Calculations on a slab cut parallel to the (10-10) plane of Ba2LaAg6 (film thickness ca. 7 Å, Miller–Bravais indices {11-20} in the hexagonal parent, Au substitution at the outermost Ag positions) with DFT-PBEsol (remark: doubtful) yield a N(E) within ~0.2 eV of EF of 0.680 states/eV per atom.
Calculations on the (11-20) surface of CaNbO3 (R3c) (8.3 Å film) with r2SCAN+D3(BJ)-ATM yield a N(E) within ~0.2 eV of EF of 0.353 states/eV per atom.
With HSE06+D3(BJ), we obtain for HfZrNbS6 (P312) a computed bandgap energy of 0.0 eV.
Calculations on Cd substituting for Mn in Mn2FeGe (P4/mmm) (1 in 16) with DFT (r2SCAN) (remark: doubtful: it relaxed to a cell whose proportions differ from the given one's by over 8%) yield a ΔE_sub of 1.6 eV.